First-principles data

Hg3Be3SeTe5 in P3m1, no. 156 by DFT (LDA) (remark: doubtful: it includes the strain energy of another functional's geometry) -> ΔHf -0.19 eV/atom
MnLiCs2Cl6 in Fm-3m, no. 225 by optPBE-vdW -> electronic DOS in a window of about ±0.2 eV centered on the Fermi energy 0.355 states/eV per atom, DOS spin polarization near EF 100 %, largest local magnetic moment (spin contribution) 3.729 μB
Cu3Pt2Ni in Pmmm, no. 47 by HSEsol -> calculated bandgap 0.00 eV
PbMg2SeTe2 in P3m1, at 2 GPa by hybrid DFT (HSE06) -> calculated bandgap 1.07 eV
SbAlCl6 in C2/m, no. 12, (010) biaxial strain, ε = +1% by PBEsol+D3 -> calculated lowest direct band-gap energy E_dir 3.532 eV
Ti6Ge2Si in P-62m, no. 189 by DFT (PBEsol) -> electronic DOS in a window of about ±0.2 eV centered on the Fermi energy 0.547 states/eV per atom, G_Hill 82.21 GPa, VRH Young's modulus 207.3 GPa, single-crystal elastic constant C11 263.8 GPa, single-crystal elastic constant C12 90.71 GPa, single-crystal elastic constant C13 102.4 GPa
HfRb2ClBr5 in I4mm, no. 107 by hybrid DFT (HSE06) -> mass density 4.128 g/cm^3, avg. NN distance rNN 2.834 angstrom, a 7.676 angstrom, unit cell dimension c 10.71 angstrom, mean Hf-site bond distance (CN = 6) 2.577 angstrom
HgZnSeTe in P3m1, no. 156 by DFT (PBEsol) -> ΔHf -0.32 eV/atom